- monoclinic SrCa7PbCu7F32 (P2): r²SCAN+U calculated density 4.29 g/cm³, formation energy ΔE_cp relative to the most competing phases 27 meV atom⁻¹
- YBi15O24 (Pm): DFT-r2SCAN calculated density 8.78 g/cm³, formation energy ΔE_cp relative to the most competing phases 34 meV atom⁻¹, atomisation energy per atom 4.08 eV/atom